Calculated properties

HfZrAl (P63/mmc)
functional: PBEsol
near-Fermi-level density of states (DOS, window half-width ≈ 0.4 eV): 0.889 states/eV per atom
isotropic shear modulus μ (Hill approximation): 60.05 GPa
VRH Young's modulus: 153.3 GPa
c11: 197.9 GPa
c12: 96.18 GPa
c13: 60.81 GPa

Sc5Fe (P-1)
functional: HSE06
near-Fermi-level density of states (DOS, window half-width ≈ 0.4 eV): 0.732 states/eV per atom

Ag3O2 (R-3m)
functional: mTASK
near-Fermi-level density of states (DOS, window half-width ≈ 0.4 eV): 0.518 states/eV per atom

Y5Ge3 (Fmmm), arsenic dopant on a germanium site (As_{Ge}) (9-fold site), 1 in 12
functional: r2SCAN+rVV10
near-Fermi-level density of states (DOS, window half-width ≈ 0.4 eV): 0.893 states/eV per atom

HgPo (Fm-3m)
functional: PBEsol
near-Fermi-level density of states (DOS, window half-width ≈ 0.4 eV): 0.549 states/eV per atom

Ru9Ir (P-6m2), gold dopant on a ruthenium site (Au_{Ru}) (site 3 of 5), 11.1% Au
functional: HSE06
remark: doubtful: the average over energy may be far from the value at the Fermi level itself, and can even change the other way
near-Fermi-level density of states (DOS, window half-width ≈ 0.4 eV): 0.636 states/eV per atom

PtNi2Cu3Al6 (P4mm)
functional: PBEsol
near-Fermi-level density of states (DOS, window half-width ≈ 0.4 eV): 0.260 states/eV per atom

CaRhIn4 (Pmma)
functional: PBEsol
near-Fermi-level density of states (DOS, window half-width ≈ 0.4 eV): 0.278 states/eV per atom

CrRu5 (Cm)
functional: PBEsol
near-Fermi-level density of states (DOS, window half-width ≈ 0.4 eV): 0.895 states/eV per atom

NbPd7 (Fmmm)
functional: N12
remark: doubtful
near-Fermi-level density of states (DOS, window half-width ≈ 0.4 eV): 0.660 states/eV per atom

Cu9Al2In (Immm)
functional: PBEsol
near-Fermi-level density of states (DOS, window half-width ≈ 0.4 eV): 0.265 states/eV per atom
highest Γ-point phonon frequency of the simulation cell: 309.0 cm⁻¹
mixing energy relative to Cu3Al and Cu3In in the Fm-3m structure: 1.912 meV per atom

AlB2-type ScB2 (P6/mmm)
functional: r2SCAN+SOC
near-Fermi-level density of states (DOS, window half-width ≈ 0.4 eV): 0.274 states/eV per atom

Mg2Ge2S3Te3 (Cm)
functional: r2SCAN+rVV10
near-Fermi-level density of states (DOS, window half-width ≈ 0.4 eV): 0.260 states/eV per atom

TiMoNi4Si9 (Cm)
functional: r²SCAN
near-Fermi-level density of states (DOS, window half-width ≈ 0.4 eV): 0.366 states/eV per atom

MnFeNi6 (P4/mmm), cobalt dopant on a nickel site (Co_{Ni}) (site 5 of 5), 8.33% Co
functional: PBEsol
near-Fermi-level density of states (DOS, window half-width ≈ 0.4 eV): 0.953 states/eV per atom
spin polarisation near the Fermi level: -11.30 %
net μ_spin per cell: 19.92 μB
largest atomic spin magnetic moment: 3.132 μB

LaPdCuZn (R3m), In substituting for Zn, 1 in 8
functional: OFR2
near-Fermi-level density of states (DOS, window half-width ≈ 0.4 eV): 0.594 states/eV per atom

Bi4P3Se (Pm)
functional: r²SCAN
near-Fermi-level density of states (DOS, window half-width ≈ 0.4 eV): 0.332 states/eV per atom

PdNiGe (P4/nmm), gallium dopant on a nickel site (Ga_{Ni}), 25% Ga
functional: r²SCAN
near-Fermi-level density of states (DOS, window half-width ≈ 0.4 eV): 0.521 states/eV per atom

ZrTaSeTe3 (P3m1), neutral tellurium vacancy defect (Vac_{Te}) (site 2 of 3), 24-atom cell
functional: r2SCAN+D3(BJ)
near-Fermi-level density of states (DOS, window half-width ≈ 0.4 eV): 0.562 states/eV per atom

NiAs-type SnCu (P63/mmc), indium dopant on a tin site (In_{Sn}), 25% In
functional: HSE06
near-Fermi-level density of states (DOS, window half-width ≈ 0.4 eV): 0.257 states/eV per atom

YRh3Sn2 (P6mm), Sb substituting for Sn, 1 in 12
functional: HSE06
near-Fermi-level density of states (DOS, window half-width ≈ 0.4 eV): 0.231 states/eV per atom

Cu3AsS4 (P-43m)
functional: PBEsol
remark: doubtful: the average over energy may be far from the value at the Fermi level itself, and can even change the other way
near-Fermi-level density of states (DOS, window half-width ≈ 0.4 eV): 0.390 states/eV per atom

SrIr2Zn (R-3m), Pt substituting for Ir, 1 in 16
functional: HSE06
near-Fermi-level density of states (DOS, window half-width ≈ 0.4 eV): 0.424 states/eV per atom

ZrTa4Nb3N8 (P3m1), sulfur dopant on a nitrogen site (S_{N}) (site 6 of 8), 12.5% S
functional: PBEsol
near-Fermi-level density of states (DOS, window half-width ≈ 0.4 eV): 0.350 states/eV per atom